{"compound": "SrLaIr2P2", "space_group": "P-3m1", "method": "DFT-PBEsol", "enthalpy of formation [eV per atom]": -1.00}
{"compound": "PtNiSi4", "space_group": "R-3m", "method": "DFT-PBEsol", "enthalpy of formation [eV per atom]": -0.45}
{"compound": "Na2MnSnI6", "space_group": "R3", "method": "MACE-MPA-0 (machine-learned potential)", "enthalpy of formation [eV per atom]": -0.93}
{"compound": "Cs3Ag2Cl2Br3", "space_group": "I4/mmm", "method": "optB88-vdW", "enthalpy of formation [eV per atom]": -1.53}